Computed values

With HSE06 hybrid DFT, we obtain for PaCsBr₆ (space group R3̄m) a theoretical least direct gap of 3.35 eV, a theoretical band gap with spin-orbit coupling of 3.10 eV and a theoretical least direct gap with spin-orbit coupling of 3.10 eV.
Calculations on C8H5BF3IO4 (space group P-1) with r2SCAN+rVV10 yield a formation energy of -0.70 eV/atom.
With r2SCAN meta-GGA, we obtain for La2CrB10 (space group Pbam) a shear modulus of 142 GPa, a Young's modulus of 336 GPa, a Poisson ratio of 0.18, a density of 5.16 g/cm³, a hydrostatic bulk modulus of 176 GPa and a universal anisotropy index of 0.37.
With r2SCAN meta-GGA, we obtain for AuCu₄Sr₂Sb₃ (space group P4̄m2) an interband ε2 (3 eV) of 12 and an interband ε2 (5 eV) of 7.1.
Calculations on 193Ir Mössbauer spectroscopy of Ir₂CaSr₃O₉ (space group P2₁/c) with r2SCAN meta-GGA yield a mean isomer shift against Ir metal of -0.13 mm/s.
With HSE06 hybrid DFT, we obtain for CrLa₂O₅ (space group Pnma) a theoretical least direct gap of 3.26 eV.
Calculations on Cd₂OS (space group I4̄2d) with GW (G0W0@r2SCAN) yield a quasiparticle weight at valence top of 0.73, a quasiparticle weight at conduction bottom of 0.79, a theoretical band gap with spin-orbit coupling of 1.37 eV and a theoretical least direct gap with spin-orbit coupling of 1.37 eV.
With r2SCAN meta-GGA, we obtain for CaNiAs2 (space group I-4m2) a mean Bader basin volume (Ca) of 13.3 Å³, a mean Bader basin volume (Ni) of 14.5 Å³ and a mean Bader basin volume (As) of 24.8 Å³.